Compound	Space group	System	Functional	Remark	Result
GdZnAsO	P4/nmm, no. 129	for T = 600 K	r2SCAN	-	frequency below which heat is carried in 100 nm grains (50%) 74 cm-1; frequency below which heat is carried in 100 nm grains (90%) 397 cm-1
NZP-type RbTi2(PO4)3	-	for T = 300 K	r2SCAN	-	median free path (heat carriers) 2.7 nm; median speed (heat carriers) 2.6 km/s; median lifetime (heat carriers) 1.1 ps
K5Na(S2O6)2Cl2	P4/mnc, no. 128	-	r2SCAN	has imaginary modes	most imaginary phonon frequency -49 cm-1; highest phonon frequency 1275 cm-1
CaPdF4	I4/mcm	at 600 K	r2SCAN	-	median free path (heat carriers) 11 nm; median speed (heat carriers) 2.6 km/s; median lifetime (heat carriers) 3.8 ps
Mg2RhIrO8	Cmmm	at 300 K	r2SCAN	-	lattice thermal conductivity within one 100 nm grain (a) 9.4 W/(m K); lattice thermal conductivity within one 100 nm grain (b) 6.8 W/(m K); lattice thermal conductivity within one 100 nm grain (c) 27 W/(m K)
La2Te2S	Cmc21	holes	HSE06 with spin–orbit coupling	-	Seebeck coefficient at 900 K (doping 1e+18 per cm³) 707 μV/K; Seebeck coefficient at 900 K (doping 1e+19 per cm³) 509 μV/K; Seebeck coefficient at 900 K (doping 1e+20 per cm³) 313 μV/K; Seebeck coefficient at 900 K (doping 1e+21 per cm³) 135 μV/K
HP-Bi2O3	-	-	r2SCAN	-	mean on site force constant (Bi) 208 N/m; mean on site force constant (O) 129 N/m
Ag3TaTe4	P-43m, no. 215	n-type carriers	HSE06 with spin–orbit coupling	-	Seebeck coefficient at 600 K (doping 1e+18 per cm³) -696 μV/K; Seebeck coefficient at 600 K (doping 1e+19 per cm³) -498 μV/K; Seebeck coefficient at 600 K (doping 1e+20 per cm³) -301 μV/K; Seebeck coefficient at 600 K (doping 1e+21 per cm³) -112 μV/K
ZnMnO(PO4)	C2/c, no. 15	-	r²SCAN+U	-	vibrational free energy (50 K) 82 meV/atom; vibrational free energy (100 K) 81 meV/atom; vibrational free energy (200 K) 72 meV/atom; vibrational free energy (298 K) 56 meV/atom; vibrational free energy (600 K) -25 meV/atom; vibrational free energy (1000 K) -185 meV/atom
CsGdZnSe3	Cmcm, no. 63	-	r²SCAN+rVV10	-	rms displacement at 298 K (Cs, a) 0.133 Å; rms displacement at 298 K (Cs, b) 0.129 Å; rms displacement at 298 K (Cs, c) 0.184 Å; rms displacement at 298 K (Gd, a) 0.088 Å; rms displacement at 298 K (Gd, b) 0.123 Å; rms displacement at 298 K (Gd, c) 0.091 Å
CoPt3O6	Cmmm, no. 65	for T = 600 K	r²SCAN+U	-	frequency below which heat is carried in 100 nm grains (50%) 105 cm-1; frequency below which heat is carried in 100 nm grains (90%) 347 cm-1
ZnAl2Se2S2	C2, no. 5	-	r2SCAN	-	electron Frohlich coupling 0.681; electron polaron binding 29 meV; electron polaron mass 0.33 m_e; hole Frohlich coupling 1.55; hole polaron binding 66 meV; hole polaron mass 1.7 m_e